Computed values

rhombohedral magnesium zirconate (MgZrO₃) in R3̄, (0001) slab, film thickness 9.4 Å
functional: HSE06
electron affinity: 0.90 eV

monoclinic vanadium pentoxide (V₂O₅) in P2₁/c, two-dimensional crystal, thickness of 2 layers
functional: r2SCAN+D3(BJ)
electron affinity: 6.32 eV
observed: V2O5 (Pmmn): electron affinity 6.46 eV